Ca₂Pd₂Cd (space group Immm, No. 71) was studied in r2SCAN+rVV10, where its heat of formation equals -0.65 eV atom⁻¹. Within r²SCAN, GaAsP₂O₈ (space group P1, No. 1) is found to have a heat of formation of -2.06 eV atom⁻¹. SeIBr₂ (space group Imm2, No. 44) was studied in r²SCAN, where its heat of formation equals 0.00 eV atom⁻¹. AcCuO₃ (space group Pm3̄m, No. 221) was studied in GGA-PBEsol, where its heat of formation equals -2.10 eV atom⁻¹. NaAuS (space group Cmcm, No. 63) was studied in r2SCAN+rVV10, where its heat of formation equals -0.71 eV atom⁻¹. Within r2SCAN+rVV10, Tl₄Ta₂S₁₁ (space group P1̄, No. 2) is found to have a heat of formation of -0.67 eV atom⁻¹. CsGe₂F₇ (space group P2, No. 3) was studied in r2SCAN+rVV10, where its heat of formation equals -2.63 eV atom⁻¹. MoSb₂O₆ (space group Fmm2, No. 42) was studied in r²SCAN, where its heat of formation equals -1.72 eV atom⁻¹.